Calculated properties

hybrid DFT (HSE06) gives NiAuBi3 (space group P2_1/m) (strained +6.75% in shear between [010] and [001]) a D(E) averaged from about 0.2 eV below to about 0.2 eV above E_F of 0.358 states/eV per atom, an E_strained − E_unstrained of 3.472 meV per atom and a tangential stress of 0.736 GPa. DFT (r2SCAN) predicts that Zr4AgZn (space group P4/mmm) has a ρλ along the c-axis of 19.84 10⁻¹⁶ Ω m². HISS gives LaSc2Ga3 (space group P4/mmm) (+0.8% biaxial strain in the (001) plane) a V/N of 21.4 Å³ per atom. r²SCAN+D3(BJ) gives Nb3MoS8 (space group R3m) a mass density of 4.612 g cm⁻³, a mean nearest-neighbor separation of 2.435 Å, a lattice parameter a of 6.595 Å, a lattice parameter c of 18.10 Å, an average bond length from Mo to its 6 closest atoms of 2.427 Å and an average bond length from Nb to its 6 closest atoms of 2.462 Å.